Simulation summary

Compound	Space group	System	Theory	Remark	Specific surface energy [J/m²]
VCrFe2	F-43m	(110) surface, 4.0 Å film	SOGGA	doubtful: it includes the strain energy of another functional's geometry	3.12
Au3SbBi2	Cmcm	(100) facet, 13.6 Å slab	DFT-PBEsol	-	0.62
In3AsSb2	C2/m	(010) facet, 8.9 Å slab	DFT-HSE06	doubtful: it includes the strain energy of another functional's geometry	0.34
Heusler SnMnNi2	-	(110) facet, 4.2 Å slab	DFT-PBEsol	-	1.50